| compound | symmetry | system | method | remark | electron affinity [eV] |
|---|---|---|---|---|---|
| Sb$_2$OS$_2$ (antimony oxysulfide) | Cmc2$_1$ | (110) slab, 7.4 Å thick | HSEsol | - | 3.5 |
| KAuCl2 | C2/m | (100) surface, 12.2 Å film | DFT (PBEsol) | - | 2.7 |
| SrHOI (010) | Pnma | 6.3 Å thick | r²SCAN+D3(BJ) | - | 1.5 |
| Cs$_2$RhF$_4$Cl$_2$ (100) | I4/mmm | 6.9 Å thick | HSE03 | - | 5.4 |
| ZrGeO4 | I41/a | (101) surface, 13.3 Å film | DFT-LDA | - | 2.9 |
| Ca$_4$PBr$_5$ (010) | C2/m | 4.2 Å thick | DFT-LDA | - | 3.3 |
| trigonal lithium hexafluorozirconate (10$\bar{1}$1) | - | 6.3 Å thick | DFT-LDA | - | 3.4 |
| LaSeF (lanthanum fluoride selenide) | P6$_3$/mmc | (11$\bar{2}$0) slab, 6.3 Å thick | DFT-LDA | - | 3.0 |
| lithium barium zirconium sulfide Li$_2$Ba$_2$ZrS$_5$ | C2/m | (010) slab, 6.0 Å thick | HISS+SOC | - | 3.6 |
| lanthanum zinc silicide LaZnSi | I$\bar{4}$m2 | (100) slab, 4.2 Å thick | HISS+SOC | - | 2.7 |
| In$_5$N$_2$As$_2$Sb (010) | Cm | 6.0 Å thick | DFT (r2SCAN) | - | 4.2 |
| barium gold arsenide BaAu$_4$As$_2$ | C2/m | (010) slab, 13.2 Å thick | HISS | - | 3.9 |
| strontium indium oxide Sr$_2$In$_2$O$_5$ | - | slab cut parallel to the (100) plane, slab thickness of about 14 Å, indexed in the ordered cell, Sr atoms nearest the surface replaced with Ba | DFT (PBEsol) | - | 2.1 |
| HgSe (mercury selenide) | Pmmn | (100) slab, 8.7 Å thick | hybrid DFT (HSE06) | - | 4.6 |
| calcium manganese iodide Ca$_2$MnI$_6$ | P$\bar{3}$1m | nanosheet, number of layers: 1 | rVV10 | - | 4.2 |
| cadmium mercury telluride Cd$_4$HgTe$_5$ | Cm | (010) slab, 4.6 Å thick | DFT (PBEsol) | - | 3.5 |
| titanium nickel germanide TiNiGe | - | slab cut parallel to the (110) plane, thickness: approx. 8 Å, indexing: ordered cell | rMS-RPBEl | - | 3.8 |
| sodium lithium antimonide NaLi$_2$Sb | Fm$\bar{3}$m | (110) slab, 16.7 Å thick | DFT (PBEsol) | - | 2.9 |
| BrCl5PtTl2 (100) | #107 | 10.4 Å film | HISS | - | 4.8 |
| LiO (lithium peroxide) | Pnma | (001) slab, 15.4 Å thick | DFT (PBEsol) | - | 2.4 |
| sodium erbium chloride NaErCl$_4$ | P2/c | (001) slab, 6.8 Å thick | hybrid DFT (HSE06) | - | 3.8 |
| potassium sodium niobium oxide K$_2$NaNbO$_4$ | I$\bar{4}$ | (100) slab, 8.6 Å thick | vdW-DF2 | - | 1.5 |
| La$_6$PAs$_5$ (010) | C2/m | 12.9 Å thick | hybrid DFT (HSE06) | - | 3.4 |
| Sr$_2$SeBr$_2$ | - | substitutional Cl impurity at the Br site in a sheet, 1-in-14 replacement | HSE03 | doubtful: the step to a band edge, which was taken from another method's bands, may not hold here | 3.2 |
| Mg2NiO3 | P-3m1 | (11-20) surface, 4.5 Å film | HISS | doubtful: the run may have ended in a false, metastable or unconverged electronic or spin state | 2.1 |
| Mg2C3 | Pnnm | (100) surface, 13.2 Å film | TASK | - | 2.3 |
| BaCrO$_4$ (barium chromate) | I4$_1$/amd | (110) slab, 5.6 Å thick | hybrid DFT (HSE06) | - | 3.5 |
| barium bismuth oxide Ba$_5$Bi$_2$O$_2$ | C2/m | (010) slab, 11.1 Å thick | hybrid DFT (HSE06) | - | 2.0 |
| Sn$_2$Pt$_2$SSe$_7$ | Cm | nanosheet, number of layers: 1 | TASK | doubtful | 4.5 |
| WMoS3Se | Pmc21 | sheet, 1 layer | r²SCAN+D3(BJ) | doubtful | 4.3 |
| strontium calcium titanium oxide SrCaTi$_2$O$_6$ | I$\bar{4}$2m | (100) slab, 8.1 Å thick | DFT (PBEsol) | - | 3.7 |
| calcium chromium nitride Ca$_2$CrN$_3$ | P$\bar{1}$ | (100) slab, 14.1 Å thick | hybrid DFT (HSE06) | - | 1.3 |